Calculated properties

Formula & Space group & System & Method & Remark & Result \\
\hline
Sr$_2$Nb$_5$O$_9$ & P4/mmm, #123 & neutral V$_{O}$ defect, Wyckoff site 2h, x = 0.5, y = 0.5, z = 0.16, oxygen-rich growth & r2SCAN & - & unrelaxed formation energy E$_f$ 6.35 eV; total moment difference (final − initial) 0.0 Bohr magnetons \\
rubidium periodate (RbIO$_4$) & I4$_1$/a, #88 & V$_{O}$ defect & DD-RSH-CAM & further charges may be stable & (+1/0) thermodynamic transition level above the valence band edge 2.79 eV; (+1/0) thermodynamic transition level below the conduction band edge 4.98 eV \\
NaLa$_2$IrO$_6$ & P2$_1$/c, #14 & - & r2SCAN & - & Ir–O nearest-neighbor distance 1.93 Å; Na–O nearest-neighbor distance 2.24 Å; La–O nearest-neighbor distance 2.38 Å \\
Cu$_2$In$_2$TeS$_3$ & C2, #5 & V$_{Cu}$ defect & HSE06 & - & (0/-1) thermodynamic transition level above the valence band edge 0.04 eV; (0/-1) thermodynamic transition level below the conduction band edge 1.00 eV \\
(010)-oriented Bi$_3$FeO$_6$ surface & Cmc2$_1$, #36 & top layer 2 O, then O, from the bulk band edges & r²SCAN+U & - & VBM depth below vacuum 6.03 eV \\
In3AlAs4 & P-43m & As on In's site & r²SCAN+rVV10 with HSE06 band edges & - & (+2/+1) thermodynamic transition level above the valence band edge 0.34 eV; (+2/+1) thermodynamic transition level below the conduction band edge 0.69 eV; (+1/0) thermodynamic transition level above the valence band edge 0.74 eV; (+1/0) thermodynamic transition level below the conduction band edge 0.29 eV \\
MnFe4Si3 & Amm2 & (010) surface, ending in 2 Si over 2 Fe & r2SCAN & - & surface energy per unit area 2.07 J m-2 \\
(0001)-oriented Hf$_3$Al$_4$C$_6$ surface & R-3m, #166 & top layer Al, then C & r2SCAN & - & WF 4.15 eV \\